When H bound to the Si vacancy in TaSi<sub>2</sub> in P6<sub>2</sub>22, no. 180 is calculated with r2SCAN+rVV10 on rescaled r2SCAN geometries (remark: not checked against measurements), the log10 of the vacancy concentration per host atom required to trap 50% of the H at 100 °C is -14.3, the log10 of the vacancy concentration per host atom required to trap 50% of the H at 400 °C is -8.2 and the log10 of the vacancy concentration per host atom required to trap 50% of the H at 800 °C is -5.4.